Computed values

| Compound | Space group | Case | Theory | Remark | Result |
|---|---|---|---|---|---|
| c-Si | - | Fe$_\text{i}$–H$_\text{i}$ pair, total magnetic moment 2 μB for q = +1 and 3 μB for q = 0, metastable configuration at q = 0 | DD-r2SCAN | such values missed their lab check | vertical photoionization energy (electron release from charge 0) 0.92 eV; vertical emission energy if radiative (hole capture at charge 0) 0.22 eV |
| ZnS | F$\bar{4}$3m | S-site I at the (111) ISF, q = +1 | PBEsol on r2SCAN geometries | not checked against measurements | segregation energy (on the site nearest the fault plane, negative if bound, from the side of the polar fault on which the guest's energy is lower) -0.003 eV; segregation energy (on the lowest site near the fault, negative if bound, from the side of the polar fault on which the guest's energy is lower) -0.015 eV |
| Co substituting for Si at the coincidence interface of B20 CoSi(001) with TiN(001) | - | one antisite atom per 0.77 nm², 4:9 coincidence of surface cells, 0° rotation, TiN strained by -2.4% and -2.4% | DFT-r2SCAN | this method missed its lab check; an idealized interface, with no sites tried inside the TiN; the host has moments that may be an artifact; the interface was relaxed in a higher electronic state; may not be fully relaxed | Rice-Wang change in the work of separation per antisite atom (negative if embrittling) (antisite atom on the CoSi fracture surface) 0.75 eV; change in the work of separation per area (antisite atom on the CoSi fracture surface) 0.16 J/m² |
| an isolated pair of neutral Fe and Au atoms | - | lowest electronic state found, classical scattering by the repulsive part of the potential, by centre-of-mass energy | scalar-relativistic r2SCAN | not checked against measurements | momentum-transfer cross section (at 100 eV) 4.37 Å²; momentum-transfer cross section (at 300 eV) 2.79 Å²; momentum-transfer cross section (at 1000 eV) 1.60 Å²; momentum-transfer cross section (at 3000 eV) 0.893 Å² |